At the DFT-HSE06 level, La on Al's site next to Zr on Al's site in alpha-Al2O3 [R-3c] (charge +2, spin 1/2, about C1 symmetry, nucleus: Al with 6 O at 1.78 to 2.03 Å, 1.97 Å from the atom with the most spin) (remark: the isotropic part lacks core polarization) shows an isotropic ²⁷Al hyperfine coupling a of -13.6 MHz and an axial ²⁷Al hyperfine coupling b (A∥ = a + 2b) of 0.64 MHz.
According to DFT-HSE06, Sr on Al's site in wurtzite AlN [P63mc] (charge 0, spin 1/2, about Cs symmetry, nucleus: Al with 4 N at 1.87 to 1.90 Å, 3.2 Å from the atom with the most spin, mean of 2 alike) (remark: the isotropic part lacks core polarization) has an isotropic ²⁷Al hyperfine coupling a of 1.07 MHz and an axial ²⁷Al hyperfine coupling b (A∥ = a + 2b) of 0.52 MHz.